r2SCAN-D4//ωB97M-V gives the gas-phase reaction SbH2Cl → SbH + HCl (remark: not checked against measurements; the program warned about an electronic state; the products need a change of spin) an activation enthalpy at 298 K (one step) of 198.2 kJ/mol.